formula, case, method, remark, result
"Si nitride Si-N scission by H3PO4 (Si(OH)3-NH2 cluster, aqueous phase)", "explicit solvation by 4 further H2O, 1 mol dm⁻³ etchant, by an associative mechanism", PBE0-D3(BJ)/SMD//B3LYP-D4, this method missed its lab check; ωB97M-V's Si-N barriers are far below those from measured etch rates, largest free energy barrier at 25 °C measured from the reactants or any preceding minimum 23.6 kJ/mol; log10(k_Eyring/s⁻¹) per bond at 25 °C with 1 mol/L etchant 8.7
Al–Sb bond cleavage in Al(OH)2(H2O)-SbH2 (a cluster model of AlSb) by HBr in aqueous solution, "3 additional explicit water molecules, 1 M preassociated etchant, direct pathway without an adduct, not the lowest pathway found", ωB97M-V/SMD//B3LYP-D4, "this method missed its lab check; the metal has fewer neighbors than in many solids, so may react far more easily than its film; the metal may hold too few waters; ωB97M-V's barriers on metals are below measured ones", largest free energy barrier at 25 °C measured from the reactants or any preceding minimum 56.5 kJ/mol
the aqueous cleavage of the Si-H bond of Si(SiH3)F2-H (a cluster model of silicon) by OH⁻, "3 further explicit waters, etchant at 1 mol/L, associative path", ωB97M-V/C-PCM//B3LYP-D4, this method missed its lab check, largest free energy barrier at 25 °C measured from the reactants or any preceding minimum 74.2 kJ/mol; log10(k_Eyring/s⁻¹) per bond at 25 °C with 1 mol/L etchant -0.2
B–O bond scission via acidic hydrolysis with H3O⁺(aq) in the B(OH)F–OSi(OH)3 cluster model of borosilicate glass, "microsolvated by 3 extra waters, 1 mol/L etchant, associative route, not the most favorable path found", r2SCAN-D4/SMD//B3LYP-D4, "this method missed its lab check; probably too high, as the hydronium must stay beside the bond", largest free energy barrier at 25 °C measured from the reactants or any preceding minimum 56.7 kJ/mol
Si-Ge bond breaking by H2O in the water-solvated SiH2(OH)-Ge(GeH3)3 cluster model of SiGe, "neat H₂O, direct path not via an adduct, 3 added explicit H₂O", ωB97M-V/C-PCM//B3LYP-D4, this method missed its lab check; ωB97M-V's barriers for Ge and SiGe are far above those from measured etch rates, largest free energy barrier at 25 °C measured from the reactants or any preceding minimum 60.9 kJ/mol; log10 of the Eyring rate constant per bond (s⁻¹) in pure water at 25 °C 2.1
Si–O bond cleavage in SiF3-OSiH3 (a cluster model of SiO2) by H3PO4 in aqueous solution, "explicit solvation by 3 further H2O, 1 mol dm⁻³ etchant, by an associative mechanism", PBE0-D3(BJ)/SMD//B3LYP-D4, this method missed its lab check, largest free energy barrier at 25 °C measured from the reactants or any preceding minimum 52.0 kJ/mol; log10(k_Eyring/s⁻¹) per bond at 25 °C with 1 mol/L etchant 3.7
aqueous cleavage of the Si-Si bond of SiH2(OH)-SiH2BH3⁻ (a cluster model of boron-doped silicon) by HF, "explicit solvation by 3 further H2O, 1 mol dm⁻³ etchant, by an associative mechanism", ωB97M-V/SMD//B3LYP-D4, this method missed its lab check, "largest free energy barrier at 25 °C measured from the reactants or any preceding minimum 136.8 kJ/mol; log10(k_Eyring/s⁻¹) per bond at 25 °C with 1 mol/L etchant -11.2; log k2 (Eyring, per bond, k2 in M⁻¹ s⁻¹, 25 °C, infinite dilution) -11.2"
aqueous cleavage of the Si-Si bond of Si(NH2)3-SiH3 (a cluster model of silicon-rich nitride) by HF, "explicit solvation by 3 further H2O, 1 mol dm⁻³ etchant, by an associative mechanism", DLPNO-CCSD(T)/CBS//B3LYP-D4 plus ωB97M-V/SMD solvation, "this method missed its lab check; probably overstates the barrier, as another protonated group would leave first", Gibbs energy of activation at 25 °C taken as the largest increase from the reactants or any preceding minimum on or off the reaction path 70.3 kJ/mol; log10(k_Eyring/s⁻¹) per bond at 25 °C with 1 mol/L etchant 0.5
aqueous cleavage of the Hf-O bond of Hf(OH)3-OZr(OH)3 (a cluster model of doped or mixed HfO2) by H2O2 (keeping its O-O bond), "3 additional explicit waters, etchant concentration 1 mol L⁻¹, via initial coordination of the entering ligand to the metal, not the lowest route located", PBE0-D3(BJ)/SMD//B3LYP-D4, "this method missed its lab check; the metal has fewer neighbors than in many solids, so may react far more easily than its film; the metal may hold too few waters; ωB97M-V's barriers on metals are below measured ones; forms with a further bridge, which can be much lower, were left out", largest free energy barrier at 25 °C measured from the reactants or any preceding minimum 66.3 kJ/mol
aqueous cleavage of the Si-O bond of Si(OH)3-OSiH3 (a cluster model of SiO2) by water (helped by acetic acid), "explicit solvation by 3 further H2O, 1 mol dm⁻³ etchant, by an associative mechanism", LC-ωPBE-D3(BJ)/SMD//B3LYP-D4, this method missed its lab check, largest free energy barrier at 25 °C measured from the reactants or any preceding minimum 77.9 kJ/mol; log10(k_Eyring/s⁻¹) per bond at 25 °C with 1 mol/L etchant -0.9
the aqueous cleavage of the B-O bond of B(OH)2-OB(OH)2 (a cluster model of B2O3) by acid hydrolysis with H3O⁺, "3 further explicit waters, etchant at 1 mol/L, an alternative to the lowest path found, associative path", ωB97M-V/C-PCM//B3LYP-D4, "this method missed its lab check; probably too high, as the hydronium must stay beside the bond", largest free energy barrier at 25 °C measured from the reactants or any preceding minimum 78.1 kJ/mol
aqueous cleavage of the Si-O bond of SiF2-O in the ring SiF2O(SiH2O)4 (a cluster model of SiO2) by water (helped by H3PO4), "explicit solvation by 3 further H2O, 1 mol dm⁻³ etchant, by an associative mechanism", r2SCAN-D4/SMD//B3LYP-D4, this method missed its lab check, largest free energy barrier at 25 °C measured from the reactants or any preceding minimum 51.5 kJ/mol; log10(k_Eyring/s⁻¹) per bond at 25 °C with 1 mol/L etchant 3.8
"Si(SiH3)3-SiH3 + HO2⁻ reaction in water (Si–Si bond oxidation, silicon cluster model)", "1 M etchant, 3 extra explicit solvent waters, competing path to the lowest found, oxidation in multiple steps", LC-ωPBE-D3(BJ)/SMD//B3LYP-D4, this method missed its lab check; a structure keeps a stray imaginary mode, largest free energy barrier at 25 °C measured from the reactants or any preceding minimum 71.3 kJ/mol
aqueous W-O scission with OH⁻ as the etching species (WO2(OH)-OWO2OH cluster for WO3), "no further explicit waters, etchant at 1 mol/L, hydrolysis", PBE0-D3(BJ)/SMD//B3LYP-D4, "this method missed its lab check; the metal has fewer neighbors than in many solids, so may react far more easily than its film; the metal may hold too few waters; with so few waters the separated reactants lie too high, so the etchant seems too reactive; ωB97M-V's barriers on metals are below measured ones; forms with a further bridge, which can be much lower, were left out", largest free energy barrier at 25 °C measured from the reactants or any preceding minimum 23.2 kJ/mol; log10(k_Eyring/s⁻¹) per bond at 25 °C with 1 mol/L etchant 8.7
aqueous cleavage of the Si-O bond of Si(C(CH3)3)(OH)2-OSiH3 (a cluster model of a low-k film or a silane's monolayer) by OH⁻, "explicit solvation by 3 further H2O, 1 mol dm⁻³ etchant, by an associative mechanism", ωB97M-V/C-PCM//B3LYP-D4, this method missed its lab check, largest free energy barrier at 25 °C measured from the reactants or any preceding minimum 70.9 kJ/mol; log10(k_Eyring/s⁻¹) per bond at 25 °C with 1 mol/L etchant 0.4
Si–O bond cleavage in Si(OSiH3)F2-OSiH3 (a cluster model of SiO2) by HF in aqueous solution, "explicit solvation by 3 further H2O, 1 mol dm⁻³ etchant, by an associative mechanism", ωB97M-V/SMD//B3LYP-D4, this method missed its lab check, "largest free energy barrier at 25 °C measured from the reactants or any preceding minimum 42.0 kJ/mol; log10(k_Eyring/s⁻¹) per bond at 25 °C with 1 mol/L etchant 5.4; log k2 (Eyring, per bond, k2 in M⁻¹ s⁻¹, 25 °C, infinite dilution) 5.4"